r²SCAN run on orthorhombic ruthenium ditelluride, self-trapped hole (STH) (remark: no self-trapped carrier was found) finished: energy gain of the trapped state over the delocalized state = 0.00 eV
r²SCAN run on monoclinic Ba2Ho(BO3)2Cl in P2_1/m, No. 11, self-trapped hole (STH) finished: energy gain of the trapped state over the delocalized state = 0.82 eV, height of the level above the top of the valence band = 2.05 eV, lattice deformation energy = 1.23 eV, activation energy for hopping = 0.40 eV
r²SCAN run on monoclinic Sr2Bi2O2Se3 in C2/m, No. 12, electron trapped by its own lattice distortion (remark: no self-trapped carrier was found) finished: energy gain of the trapped state over the delocalized state = 0.00 eV
r2SCAN+rVV10 run on HgCd7Te8 in F-43m, self-trapped hole (remark: no self-trapped carrier was found) finished: energy gain of the trapped state over the delocalized state = 0.00 eV
r²SCAN run on wurtsalt ZnZrN2, self-trapped hole (STH) (remark: no self-trapped carrier was found) finished: energy gain of the trapped state over the delocalized state = 0.00 eV
r2SCAN+rVV10 run on Ag2In2Se3S in C2, self-trapped electron (remark: no self-trapped carrier was found) finished: energy gain of the trapped state over the delocalized state = 0.00 eV
r2SCAN+rVV10 run on tetragonal Cu2MgSiTe4 in I-42m, No. 121, electron trapped by its own lattice distortion (remark: no self-trapped carrier was found) finished: energy gain of the trapped state over the delocalized state = 0.00 eV
r²SCAN run on monoclinic KSnPS4 in P2_1/c, No. 14, electron trapped by its own lattice distortion finished: energy gain of the trapped state over the delocalized state = 0.38 eV, depth of the level below the bottom of the conduction band = 1.72 eV, lattice deformation energy = 1.34 eV
r²SCAN run on monoclinic ordered ZnTe0.5S0.5 in Cm, No. 8, electron trapped by its own lattice distortion (remark: no self-trapped carrier was found) finished: energy gain of the trapped state over the delocalized state = 0.00 eV
r²SCAN run on monoclinic silver selenite in P2_1/c, No. 14, electron trapped by its own lattice distortion (remark: no self-trapped carrier was found) finished: energy gain of the trapped state over the delocalized state = 0.00 eV
r2SCAN+rVV10 run on trigonal ordered Mg0.5Zn0.5Se in P3m1, No. 156, self-trapped hole (STH) (remark: no self-trapped carrier was found) finished: energy gain of the trapped state over the delocalized state = 0.00 eV
r²SCAN run on Wadsley–Roth Nb9O21(PO4) in I-4, No. 82, electron trapped by its own lattice distortion (remark: By its imaginary polar vibration the perfect crystal would distort at 0 K, and these numbers are for the undistorted form) finished: energy gain of the trapped state over the delocalized state = 0.06 eV, depth of the level below the bottom of the conduction band = 0.80 eV, lattice deformation energy = 0.74 eV
r²SCAN run on hexagonal SrCuAs in P6_3/mmc, No. 194, electron trapped by its own lattice distortion (remark: no self-trapped carrier was found) finished: energy gain of the trapped state over the delocalized state = 0.00 eV
r²SCAN run on Sr2P2S6 in P21/c, self-trapped hole finished: energy gain of the trapped state over the delocalized state = 0.19 eV, height of the level above the top of the valence band = 0.82 eV, lattice deformation energy = 0.63 eV
r²SCAN run on Zn3(AsO4)2 in P21/c, self-trapped hole finished: energy gain of the trapped state over the delocalized state = 0.72 eV, height of the level above the top of the valence band = 2.33 eV, lattice deformation energy = 1.61 eV
r²SCAN run on cubic magnesium scandium sulfide in Fd-3m, No. 227, self-trapped hole (STH) (remark: no self-trapped carrier was found) finished: energy gain of the trapped state over the delocalized state = 0.00 eV
r²SCAN run on Ba3W2O9 in R-3c, self-trapped electron finished: energy gain of the trapped state over the delocalized state = 0.74 eV, depth of the level below the bottom of the conduction band = 1.97 eV, lattice deformation energy = 1.23 eV
r2SCAN+rVV10 run on W2MoSe2S4 in P-6m2, self-trapped hole (remark: no self-trapped carrier was found) finished: energy gain of the trapped state over the delocalized state = 0.00 eV
r²SCAN run on monoclinic MgTa2Ir3Sb3 in Cc, No. 9, self-trapped hole (STH) (remark: no self-trapped carrier was found) finished: energy gain of the trapped state over the delocalized state = 0.00 eV
r²SCAN run on Zr2ON2 in P1, self-trapped electron (remark: no self-trapped carrier was found) finished: energy gain of the trapped state over the delocalized state = 0.00 eV
r²SCAN run on ZnS in P3m1, self-trapped hole (remark: no self-trapped carrier was found) finished: energy gain of the trapped state over the delocalized state = 0.00 eV
r²SCAN run on monoclinic KBOF2 in P2_1/c, No. 14, self-trapped hole (STH) finished: energy gain of the trapped state over the delocalized state = 1.57 eV, height of the level above the top of the valence band = 3.69 eV, lattice deformation energy = 2.12 eV
r2SCAN+rVV10 run on orthorhombic indium(III) selenide in Imm2, No. 44, self-trapped hole (STH) finished: energy gain of the trapped state over the delocalized state = 0.03 eV, height of the level above the top of the valence band = 0.45 eV, lattice deformation energy = 0.42 eV
r²SCAN run on monoclinic Bi2(SeO3)2(SeO4) in C2/c, No. 15, electron trapped by its own lattice distortion finished: energy gain of the trapped state over the delocalized state = 1.80 eV, depth of the level below the bottom of the conduction band = 3.89 eV, lattice deformation energy = 2.09 eV, activation energy for hopping = 1.09 eV